compound  symmetry  case  experimental value  functional  result
ordered NbS0.75Se1.25  P3m1  +2.4% uniaxial deformation along [1-100], cell otherwise fixed  -  r²SCAN+D3(BJ)  lowest zone-center optical phonon frequency (negative if imaginary) 10.78 cm⁻¹
4H-elemental silver  P6_3/mmc  -  -  optB88-vdW  lowest zone-center optical phonon frequency (negative if imaginary) 41.14 cm⁻¹
In2S  P-3m1  -  -  GGA-PBEsol  lowest zone-center optical phonon frequency (negative if imaginary) 79.56 cm⁻¹
In3Te4  R-3m  +0.5% isotropic strain within the (0001) plane  -  r²SCAN+D3(BJ)  lowest zone-center optical phonon frequency (negative if imaginary) 17.53 cm⁻¹
CdSnZn2Te4  I-4  -  -  PET-OMat-S (machine-learned potential)  lowest zone-center optical phonon frequency (negative if imaginary) 42.15 cm⁻¹
zirconium disilicide (ZrSi2)  Cmcm  uniaxial strain ε = +3% along [100]  -  HSE  lowest zone-center optical phonon frequency (negative if imaginary) 148.6 cm⁻¹
Cs2TlVSe4  I-42m  at 2 GPa  -  r²SCAN  lowest zone-center optical phonon frequency (negative if imaginary) 33.17 cm⁻¹; mean electronic dielectric constant ε_∞ 5.770; polarization-averaged long-wavelength refractive index 2.402
post-perovskite magnesium metagermanate  Cmcm  -1% isotropic strain within the (100) plane  unstrained MgGeO3 (phase not stated): refractive index 1.759 (at 589 nm, greatest principal value)  r²SCAN  lowest zone-center optical phonon frequency (negative if imaginary) 128.6 cm⁻¹; mean electronic dielectric constant ε_∞ 3.635; polarization-averaged long-wavelength refractive index 1.907
NbSi3C3Sn  Pm  -  -  PET-OMAD-S (machine-learned potential)  lowest zone-center optical phonon frequency (negative if imaginary) 131.9 cm⁻¹
Ga3AlN3Sb  Cm  -1.2% isotropic strain within the (001) plane  -  PET-OMat-S (machine-learned potential)  lowest zone-center optical phonon frequency (negative if imaginary) 107.0 cm⁻¹
CsTlO2  R-3m  -0.75% isotropic strain within the (0001) plane  -  GGA-PBEsol  lowest zone-center optical phonon frequency (negative if imaginary) 51.76 cm⁻¹; mean electronic dielectric constant ε_∞ 5.625; polarization-averaged long-wavelength refractive index 2.372
B20 PtAl  -  shear strain of +1.5% between the [110] and [001] directions  -  EAM (force field)  lowest zone-center optical phonon frequency (negative if imaginary) 46.32 cm⁻¹